Computed values

crystal  space group  functional  result  measured
ilmenite NaSbO3  -  PBE0@PBE  calculated Eg^dir 5.194 eV  band gap 3.6 eV (ilmenite)
Mo2WVS8  Pmm2  r2SCAN+D3(BJ)  average distance from Mo to its 6 nearest neighbors 2.396 Å  -